DFT results

[r2SCAN+rVV10] a-HfO2 surface, F surface density 6.7 nm⁻², top Hf atom (originally bonded to 5 F and 1 O) carrying 2 C2H5 (the surface has 2 F fewer), 1.19 nm² cell (remark: a state may be metastable; one patch of a glass that a learned potential made; the surface is metastable, as it has a lower form): Bader charge of the Hf atom = 2.58 e, total Bader charge of the ligands = -1.06 e, outward displacement of the Hf atom = -0.08 Å, length of the Hf atom's shortest bond to the surface = 1.96 Å, number of the Hf atom's remaining bonds to the surface = 4
[detailed balance with unit sticking on rev-vdW-DF2] SiClI3 adsorbed on Si-terminated IrSi(011) (axes b < a < c) (remark: this method missed its lab check on binding energies; some starts fell apart, so it may be short-lived): log10 of the desorption rate constant in s⁻¹ (200 °C) = 8.2, log10 of the desorption rate constant in s⁻¹ (300 °C) = 9.7, log10 of the desorption rate constant in s⁻¹ (400 °C) = 10.7